Calculated properties

1. Fe2SiGe (P2_1): GGA-PBEsol density of states within about 0.4 eV of the Fermi level 0.882 states/eV per atom, spin polarisation near the Fermi level -30.97 %, largest spin moment on one atom 0.981 μB, energy of mixing from FeSi and FeGe in the P213 structure 32.77 meV/atom
2. MnAl2 (Cmcm): GGA-PBEsol net spin moment of the cell 19.67 μB, largest spin moment on one atom 1.808 μB
3. MoPd7 (I4/mmm), (100) surface, slab thickness = 5.8 Å: r2SCAN+SOC work function 4.80 eV
4. SrCu3Ge2 (C2/m), (110) surface, slab thickness = 11.6 Å: PET-OMAD-S (machine-learned potential) surface energy 1.07 J/m²
5. La2Y2BiSb (Imma): HSE06 hybrid DFT volume 31.8 Å³ per atom
6. Sc2InAlN4 (P4/mmm), neutral V(In) center, relative to the pure elements, supercell of 32 atoms: r2SCAN meta-GGA defect formation energy 4.40 eV
7. Sr2CuSO2 (Immm): MS-PBEl density of states within about 0.4 eV of the Fermi level 0.141 states/eV per atom
8. HfTi5C3 (C2/m), Zr(Hf) center, 1 out of 4: HSE06 hybrid DFT (remark: doubtful: it includes the strain energy of another functional's geometry) substitution energy 0.12 eV
9. CuRu2PtZn (C2/c): r2SCAN+SOC density of states within about 0.4 eV of the Fermi level 1.016 states/eV per atom
10. V8AlGe2 (C2/m): HSE06 hybrid DFT density of states within about 0.4 eV of the Fermi level 0.471 states/eV per atom
11. HfPd8Al2 (Immm), (001) surface, slab thickness = 18.2 Å: HSE06 hybrid DFT calculated band gap 0.00 eV
12. InGaAl2N4 (Pm), neutral V(N) center (site 3 of 8), relative to the pure elements, supercell of 32 atoms: r2SCAN+D4 (remark: doubtful: it includes the strain energy of another functional's geometry) defect formation energy 5.01 eV
13. Mg2SeTe (P4/mmm), Sb(Se) center, Sb doping level: 6.25%: r2SCAN0 calculated widest gap near the Fermi level 1.645 eV, calculated gap between filled and empty levels 1.645 eV, net spin moment of the cell 1 μB, largest spin moment on one atom 0.449 μB
14. ScMoO2 (R-3m), (11-20) surface, slab thickness = 4.5 Å: MACE-MPA-0 (machine-learned potential) surface energy 0.93 J/m²
15. orthorhombic LaScO3, P(O) center (4-fold site), 1 out of 24: GGA-PBEsol substitution energy 7.64 eV
16. MgAg2AsS4 (I-4): mBEEF density of states within about 0.4 eV of the Fermi level 0.312 states/eV per atom
17. Al2Ga3P2As3 (Cm): r2SCAN+D3(BJ) (remark: doubtful: it includes the strain energy of another functional's geometry) energy of mixing from Al5P2As3 and Ga5P2As3 in the Imm2 structure 0.109 meV/atom
18. YGa6 (P4/nbm), (101) surface, 4.6 Å film: DFT-LDA (remark: doubtful) density of states within about 0.2 eV of the Fermi level 0.611 states/eV per atom
19. Zn2In3 (P6_3/mmc), Cd(In) center (10-fold site), 1 out of 18: GGA-PBEsol density of states within about 0.4 eV of the Fermi level 0.367 states/eV per atom
20. RbGaP (C2/m): rMS-RPBEl hole mass (harmonic mean over directions) 0.458 m_e
21. cubic CaZrF6, (001) surface, slab thickness = 12.8 Å: HSE03 (remark: doubtful: it includes the strain energy of another functional's geometry) surface energy 0.32 J/m²
22. W3MoS7Se (Pm), P substituting for S (site 6 of 7), 1 in 28: PET-OMat-S (machine-learned potential) (remark: doubtful: it includes the strain energy of another functional's geometry) substitution energy 1.37 eV
23. monoclinic In2Ge2O7, Cr(Ge) center, 1 out of 8: BEEF-vdW (remark: doubtful: it includes the strain energy of another functional's geometry) substitution energy -0.46 eV
24. Fe2Rh3Au3Al4 (I4/mmm): GGA-PBEsol energy of formation -0.42 eV per atom